With ωB97M-V//ωB97X-D3(BJ), we obtain for the process SiFClI2(g) + e⁻ → SiClI2(g) + F⁺(g) + 2e⁻ (remark: not checked against measurements) a thermodynamic threshold energy at 0 K of 23.76 eV.

Calculations on the electron-attachment-induced cleavage of vapor-phase TiF4(PH3) into neutral TiF3(PH3) and the atomic fluorine anion with ωB97M-V//ωB97X-D3(BJ) (remark: not checked against measurements) yield a thermodynamic threshold energy at 0 K of 1.99 eV.

Calculations on the dissociative attachment process e + TaO(OH) → O + Ta(OH)⁻ in the gas phase with PBE0-D3(BJ)//ωB97X-D3(BJ) (remark: not checked against measurements) yield a thermodynamic threshold energy at 0 K of 7.51 eV.

With PBE0-D3(BJ)//ωB97X-D3(BJ), we obtain for the process SiHF2Br(g) + e⁻ → SiHF2(g) + Br⁺(g) + 2e⁻ (remark: not checked against measurements) a thermodynamic threshold energy at 0 K of 15.89 eV.

With PBE0-D3(BJ)//ωB97X-D3(BJ), we obtain for the gas-phase dissociative electron attachment e⁻ + WOF4(NHMe2) → WOF4⁻ + HNMe2 (remark: not checked against measurements) a thermodynamic threshold energy at 0 K of -1.13 eV.

With r2SCAN-D4//ωB97X-D3(BJ), we obtain for the gas-phase dissociative electron attachment e⁻ + Al(MeCp)Me2 → Al(MeCp)Me⁻ (rearranged) + CH3 (remark: not checked against measurements) a thermodynamic threshold energy at 0 K of 2.20 eV.

With PBE0-D3(BJ)//ωB97X-D3(BJ), we obtain for the gas-phase ion-pair formation e⁻ + VCl3I → VCl2I⁺ + Cl⁻ + e⁻ (remark: not checked against measurements) a thermodynamic threshold energy at 0 K of 8.52 eV.

With CCSD(T)//ωB97X-D3(BJ), we obtain for the gas-phase ion-pair formation e⁻ + IrCl(PF3) → Ir(PF3)⁺ + Cl⁻ + e⁻ (remark: not checked against measurements) a thermodynamic threshold energy at 0 K of 8.09 eV.